DFT results

Calculations on FrSc5S8 (No. 12) with r²SCAN shifted to the HSE06 gap yield a refractive index at long wavelengths of 2.45, an electronic permittivity of 6.01, a refractive index at 589 nm of 2.64, a birefringence at long wavelengths of 0.118, a birefringence at 589 nm of 0.159 and an onset of direct absorption at 1 per μm of 2.97 eV.